compound & space group & method & remark & energy relative to the P-31m ordering with 67% unlike pairs [meV atom⁻¹] \\
\hline
Cd2BiAsS6 & P-31c & LDA & doubtful: it includes the strain energy of another functional's geometry & -2.424 \\